Computed values

Formula  Space group  System  Functional  Remark  net spin moment [Bohr magnetons per atom]
MnGeO₂  #36  -  MS0  -  0.00
CoNiFe6  Cmmm  +2.25% shear strain between [010] and [100]  DFT (PBEsol)  -  2.06
PuCo3  R-3m  +1% biaxial strain in the (0001) plane  DFT (LDA)  doubtful  0.44
ScFeO3  R-3c  -  PBEsol+SOC  -  0.20
CrPtF6  P-1  spins alternating (100) planes  hybrid DFT (HSE06)  -  0.12
Ti₇FeN₂ (titanium iron nitride)  #225  -  rMS-RPBEl  not the ground state  0.17
MnNi₅Zn₆ intermetallic  #71  -  vdW-DF-cx  -  0.27
Fe₂Se₃O₁₂  #14  -  hybrid DFT (HSE06)  not the ground state  0.59
VPt₄Se₈Te₂  #156  -  DFT (LDA)  -  0.09
NaLi2CrO4  I-42m  -  WC  -  0.12
Mn₃HgS₄ (manganese mercury sulfide)  #25  -  HSE12s  not the ground state  1.88
TaWMo₂Co₁₂ intermetallic  #187  -1% biaxial strain in the (0001) plane  DFT (r2SCAN)  -  0.39